First-principles data

compound	space group	functional	result
KYCdN2	P-4m2	DFT (PBEsol)	single-crystal elastic constant C44 4.85 GPa; ν (Hill average) 0.303
Al5P3Sb2	No. 119	PET-OMat-S+D3(BJ) (machine-learned potential)	single-crystal elastic constant C44 45.17 GPa; ν (Hill average) 0.288; Vickers hardness HV from an empirical formula 5.298 GPa; longitudinal acoustic velocity (polycrystalline average) 5.948 km/s; polycrystalline transverse sound velocity 3.243 km/s; Debye temperature derived from elastic moduli 376.2 K